Simulation summary

interstitial O at the asymmetric 52.2° grain boundary (3 -4 0)/(2 -11 10) (Σ75) in bcc Mo, site ranked 11 of 142 from the most stable by a learned potential, 0.67 solute atoms per nm²
functional: r²SCAN
min. O-Mo interatomic distance, d_min: 2.04 Å
Bader charge of the O solute: -1.25 e
volume of the O solute's Voronoi cell: 11.9 Å3

Mo3Si (Pm-3n), O migration by the interstitial mechanism, at the highest saddle for diffusion in three dimensions, O next to 4 Mo and 1 Si
functional: r²SCAN
closest O-Mo contact: 1.93 Å
closest O-Si contact: 2.12 Å
distance from O to the nearest ideal Mo lattice site: 1.58 Å
jump length of O: 1.43 Å